First-principles data

At the r2SCAN level, InPaGe2O8 (I-4m2) shows an electrons per atom (filled shells, Pa 5f) of 1.3, a band centre from the valence band top (filled shells, Pa 5f) of -1.86 eV, an electrons per atom (filled shells, Ge 4s) of 0.6, a band centre from the valence band top (filled shells, Ge 4s) of -6.70 eV, an electrons per atom (filled shells, Ge 4p) of 0.9 and a band centre from the valence band top (filled shells, Ge 4p) of -3.59 eV.
At the r2SCAN+rVV10 level, La4RhIrTe2 (No. 10) shows an electrons per atom (filled shells, Ir 5d) of 8.1, a band centre from the Fermi level (filled shells, Ir 5d) of -2.50 eV, an electrons per atom (filled shells, Te 5s) of 1.6, a band centre from the Fermi level (filled shells, Te 5s) of -11.36 eV, an electrons per atom (filled shells, Te 5p) of 4.4 and a band centre from the Fermi level (filled shells, Te 5p) of -3.04 eV.
According to r2SCAN, CaSnV2O8 (No. 12) has an electrons per atom (filled shells, O 2p) of 4.9 and a band centre from the valence band top (filled shells, O 2p) of -1.98 eV.
At the r2SCAN level, CaLaMgGa (No. 216) shows an electrons per atom (filled shells, La 5d) of 2.7, a band centre from the Fermi level (filled shells, La 5d) of -1.64 eV, an electrons per atom (filled shells, La 4f) of 0.1, a band centre from the Fermi level (filled shells, La 4f) of -0.83 eV, an electrons per atom (filled shells, Ga 4s) of 1.4 and a band centre from the Fermi level (filled shells, Ga 4s) of -5.92 eV.
At the r2SCAN+rVV10 level, Sn2SbTe (No. 141) shows an electrons per atom (filled shells, Sn 5s) of 1.7, a band centre from the Fermi level (filled shells, Sn 5s) of -6.62 eV, an electrons per atom (filled shells, Sn 5p) of 2.2, an electrons per atom (filled shells, Sb 5s) of 1.6, a band centre from the Fermi level (filled shells, Sb 5s) of -9.24 eV and an electrons per atom (filled shells, Sb 5p) of 3.4.
At the r2SCAN+rVV10 level, Yb(H2PO2)3 (C2/m) shows an electrons per atom (filled shells, P 3p) of 1.9, a band centre from the valence band top (filled shells, P 3p) of -5.27 eV, an electrons per atom (filled shells, O 2p) of 5.0 and a band centre from the valence band top (filled shells, O 2p) of -2.83 eV.
At the r2SCAN level, LaAl2Ge2 (I4/mmm) shows an electrons per atom (filled shells, Ge 4s) of 1.3, a band centre from the Fermi level (filled shells, Ge 4s) of -8.95 eV, an electrons per atom (filled shells, Ge 4p) of 2.9 and a band centre from the Fermi level (filled shells, Ge 4p) of -3.77 eV.
According to r2SCAN, Co2NbIn (No. 225) has an electrons per atom (filled shells, In 5p) of 2.6 and a band centre from the Fermi level (filled shells, In 5p) of -3.33 eV.
According to r2SCAN+rVV10, Si(NH2)2F2 (No. 12) has an electrons per atom (filled shells, F 2p) of 5.7 and a band centre from the valence band top (filled shells, F 2p) of -3.57 eV.
At the r2SCAN level, LaCuPO (P4/nmm) shows an electrons per atom (filled shells, La 5d) of 1.4, a band centre from the Fermi level (filled shells, La 5d) of -3.74 eV, an electrons per atom (filled shells, La 4f) of 0.2, a band centre from the Fermi level (filled shells, La 4f) of -2.70 eV, an electrons per atom (filled shells, Cu 3d) of 9.6 and a band centre from the Fermi level (filled shells, Cu 3d) of -3.41 eV.
At the r2SCAN level, Yb2In3Ga (No. 156) shows an electrons per atom (filled shells, In 5p) of 2.1, a band centre from the Fermi level (filled shells, In 5p) of -2.92 eV, an electrons per atom (filled shells, Ga 4s) of 1.0, a band centre from the Fermi level (filled shells, Ga 4s) of -6.73 eV, an electrons per atom (filled shells, Ga 4p) of 2.1 and a band centre from the Fermi level (filled shells, Ga 4p) of -2.86 eV.
According to r2SCAN, Sr2Fe3O3S2 (No. 55) has an electrons per atom (filled shells, Fe 3d) of 6.3, a band centre from the valence band top (filled shells, Fe 3d) of -3.19 eV, an electrons per atom (filled shells, O 2p) of 5.3, a band centre from the valence band top (filled shells, O 2p) of -4.73 eV, an electrons per atom (filled shells, S 3p) of 5.2 and a band centre from the valence band top (filled shells, S 3p) of -3.74 eV.
At the r2SCAN+U level, Bi3CoO6 (No. 36) shows an electrons per atom (filled shells, O 2p) of 5.0 and a band centre from the valence band top (filled shells, O 2p) of -2.73 eV.
According to r2SCAN, Sc5Si2Sb (No. 140) has an electrons per atom (filled shells, Sc 3d) of 1.9, a band centre from the Fermi level (filled shells, Sc 3d) of -1.59 eV, an electrons per atom (filled shells, Si 3p) of 3.3, a band centre from the Fermi level (filled shells, Si 3p) of -2.65 eV, an electrons per atom (filled shells, Sb 5s) of 1.5 and a band centre from the Fermi level (filled shells, Sb 5s) of -10.18 eV.
At the r2SCAN+rVV10 level, BaLaPdS3 (No. 63) shows an electrons per atom (filled shells, Ba 5p) of 6.0, a band centre from the Fermi level (filled shells, Ba 5p) of -12.54 eV, an electrons per atom (filled shells, La 5d) of 1.9, an electrons per atom (filled shells, La 4f) of 0.2, a band centre from the Fermi level (filled shells, La 4f) of -1.49 eV and an electrons per atom (filled shells, Pd 4d) of 9.1.
At the r2SCAN level, WCr2Ga (No. 123) shows an electrons per atom (filled shells, Ga 4p) of 2.4 and a band centre from the Fermi level (filled shells, Ga 4p) of -3.79 eV.
At the r2SCAN level, YSc3Ga4 (No. 123) shows an electrons per atom (filled shells, Y 4d) of 2.3, a band centre from the Fermi level (filled shells, Y 4d) of -2.56 eV, an electrons per atom (filled shells, Sc 3d) of 1.9, a band centre from the Fermi level (filled shells, Sc 3d) of -1.95 eV, an electrons per atom (filled shells, Ga 4s) of 1.2 and a band centre from the Fermi level (filled shells, Ga 4s) of -6.74 eV.
At the r2SCAN level, Bi2SnF8 (No. 12) shows an electrons per atom (filled shells, Bi 6s) of 1.9, a band centre from the valence band top (filled shells, Bi 6s) of -7.40 eV, an electrons per atom (filled shells, Bi 6p) of 0.9, a band centre from the valence band top (filled shells, Bi 6p) of -4.37 eV, an electrons per atom (filled shells, Sn 5s) of 1.9 and a band centre from the valence band top (filled shells, Sn 5s) of -3.01 eV.
At the r2SCAN+rVV10 level, SmDyNBrCl2 (No. 12) shows an electrons per atom (filled shells, Sm 5d) of 1.6, a band centre from the valence band top (filled shells, Sm 5d) of -2.57 eV, an electrons per atom (filled shells, Dy 5d) of 1.6, a band centre from the valence band top (filled shells, Dy 5d) of -2.87 eV, an electrons per atom (filled shells, N 2p) of 4.1 and a band centre from the valence band top (filled shells, N 2p) of -1.09 eV.
At the r2SCAN level, SrNF (No. 12) shows an electrons per atom (filled shells, N 2p) of 3.8, a band centre from the valence band top (filled shells, N 2p) of -5.19 eV, an electrons per atom (filled shells, F 2p) of 5.8 and a band centre from the valence band top (filled shells, F 2p) of -6.19 eV.
According to r2SCAN, Sr2ZnGe2Si (No. 194) has an electrons per atom (filled shells, Si 3p) of 4.3 and a band centre from the Fermi level (filled shells, Si 3p) of -2.22 eV.
At the r2SCAN level, Pt14AgSb (Cmmm) shows an electrons per atom (filled shells, Sb 5p) of 3.1 and a band centre from the Fermi level (filled shells, Sb 5p) of -5.50 eV.
According to r2SCAN, La4Co3C5 (No. 12) has an electrons per atom (filled shells, C 2p) of 3.2 and a band centre from the Fermi level (filled shells, C 2p) of -4.45 eV.
According to r2SCAN+U, NaZnCrCl6 (No. 163) has an electrons per atom (filled shells, Zn 3d) of 10, a band centre from the valence band top (filled shells, Zn 3d) of -4.98 eV, an electrons per atom (filled shells, Cr 3d) of 4.4, a band centre from the valence band top (filled shells, Cr 3d) of -1.96 eV, an electrons per atom (filled shells, Cl 3p) of 5.6 and a band centre from the valence band top (filled shells, Cl 3p) of -1.75 eV.